Calculated properties

Crystal	System	Functional	Remark	Decadic logarithm of the complexation constant at 25 °C
[Co(H₂O)₆]²⁺ + C₃H₁₀N₂ = [Co(C₃H₁₀N₂)(H₂O)₄]²⁺ + 2 H₂O (aqueous)	ligand, in any protonation state: 1,3-diaminopropane	r2SCAN-D4/SMD//B3LYP-D4 with no outer waters	the same calculation in ωB97M-V/SMD missed its lab check; the method's mean absolute error on like measurements is 8.8 log units	11.3